Calculated properties

Q: What does DFT-PBEsol give for Sn3S2Se (P-3m1) (uniaxial ε_[11-20] = +1%, ε⊥ = 0)?
A: The average nearest-neighbor distance is 2.893 angstrom, the shortest S–X distance (X in the first shell) is 2.879 angstrom and the largest S–ligand distance in the first coordination shell is 2.896 angstrom.